Simulation summary

When the reaction Ga-O + NH3 → Ga-NH2 + H-O of one molecule with one Ga-O bond in InGaZnO4 in the amorphous state (one typical bond, r(Ga–O) = 1.84 Å, CN(attacked Ga) = 4 O, CN(leaving O) = 2 Ga + 1 Zn, θ at O = 111°, 113° relative to the bond) is calculated with r2SCAN+rVV10 (remark: barely checked against measurements; a learned potential made the glass; other bonds change too; probably about 0.2 eV too low, to judge by coupled cluster on molecules; the search is unsure in glasses with a metal; the attacked bond doesn't fully break), the ETS (vs. free gas + empty glass) is 2.56 eV.
When the reaction Si-O + H2S → Si-SH + H-O of one molecule with one Si-O bond in organosilicate glass (SiCOH) with CH3/Si = 1 (Si22C22O33H66 model) (minimum over the sampled bonds of this type) is calculated with rev-vdW-DF2 on r2SCAN+rVV10 geometries (remark: barely checked against measurements; the glass is a bond-switching model; probably about 0.2 eV too low, to judge by coupled cluster on molecules), the ETS (vs. free gas + empty glass) is 1.22 eV.
We ran r2SCAN+rVV10 on the reaction Si-OH + CH3OH → Si-OCH3 + H2O of one molecule with one Si-OH bond in non-crystalline SiO2 with 1 mol of OH per 6 mol of Si (simulation cell Si36O75H6) (minimum over the sampled bonds of this type) (remark: barely checked against measurements; the glass is a bond-switching model; probably about 0.2 eV too low, to judge by coupled cluster on molecules) and found that its ETS (vs. free gas + empty glass) is 0.43 eV.
We ran r2SCAN+rVV10 on the reaction O-Zr(C5H5)(NMe2)2* + O3 → O-Zr(C5H5)(NMe2)(NMeCH2-OOOH)* (oxidant's insertion; following O-H* + ZrCp(NMe2)3 → O-Zr(C5H5)(NMe2)2* + HNMe2; the grafted Zr is bonded to two O of the surface) on monoclinic ZrO2(-111) with a bridging hydroxyl coverage of 4.5 OH/nm² (cell cross-section 1.33 nm² parallel to the surface) (remark: not checked against measurements; a barrierless path may exist; a lower path may exist; a spin crossing wasn't calculated; one determinant describes ozone poorly; other bonds change too) and found that its TS energy vs. separated reactants is -0.38 eV and its Ea,rev (from an intermediate) is 2.46 eV.